Computed values

Cs4Pa3UO12 (Im-3m) by HSE06 → computed bandgap 3.96 eV
BeAs2 (C2/c) by HSE06 → computed bandgap 1.01 eV
Na2Cr2SiS6 (C2/m) by HSE06 → computed bandgap 2.78 eV
K4La3PrSe8 (R-3m) by HSE06 (remark: 4f levels left out) → computed bandgap 2.89 eV
K2PuTiTe4 (P2/m) by r2SCAN+rVV10 → computed bandgap 0.18 eV
CoCmO3 (R-3c) by HSE06 → computed bandgap 2.67 eV
C3H8N2S2 (P21/c) by HSE06 → computed bandgap 3.84 eV
NaNbF5 (C2/c) by HSE06 → computed bandgap 2.17 eV
KReO4 (potassium perrhenate) (I41/a) by GW (G0W0@r2SCAN) → computed bandgap 7.32 eV
Ra2MgPaO6 (Fm-3m) by HSE06 → computed bandgap 0.00 eV
ZnGa2Po4 (P-42m) by HSE06 → computed bandgap 0.50 eV
Ag2ZnP2O7 (silver zinc pyrophosphate) (P42/mnm) by HSE06 → computed bandgap 4.04 eV
Na2BiScS4 (P2/m) by HSE06 → computed bandgap 2.71 eV
Rb2BeI4 (P21/m) by r2SCAN+rVV10 → computed bandgap 4.43 eV
Sb16Se21S3 (P-1) by HSE06 → computed bandgap 1.47 eV
Ni25Ge9 (P-3) by r2SCAN → computed bandgap 0.00 eV
Na6NiBr6Cl2 (Fm-3m) by HSE06 → computed bandgap 3.83 eV
Cs2Rb2IrO4 (C2/m) by HSE06 → computed bandgap 2.21 eV
FeIn2Te4 (I-4) by HSE06 → computed bandgap 1.61 eV
Cu2SbAs (Amm2) by r2SCAN → computed bandgap 0.00 eV
GaCrTiO6 (P42nm) by HSE06 → computed bandgap 1.08 eV
Pb2B2S5 (P41212) by HSE06 → computed bandgap 2.39 eV
YbMgCd2 (Fm-3m) by r2SCAN → computed bandgap 0.00 eV
BaSr2F7 (C2/m) by HSE06 → computed bandgap 2.76 eV
K2EuP4O12 (I-4) by HSE06 → computed bandgap 2.83 eV
La4TiSn8 (Pmm2) by r2SCAN → computed bandgap 0.00 eV
TiS2 (titanium(IV) sulfide) (R-3m) by GW (G0W0@HSE06) → computed bandgap 0.85 eV [experimental value: TiS2 (P-3m1): band gap 0.2 eV (approximate, degenerate semiconductor)]
CaTi11O20 (P-1) by HSE06 → computed bandgap 1.19 eV
Na6BeS4 (P63mc) by HSE06 → computed bandgap 3.47 eV
NpBr3F (Ima2) by r2SCAN+rVV10 → computed bandgap 1.10 eV
BaF (barium monofluoride) (R-3m) by HSE06 → computed bandgap 0.00 eV
Mn2(OH)2BrCl (P3m1) by HSE06 → computed bandgap 3.93 eV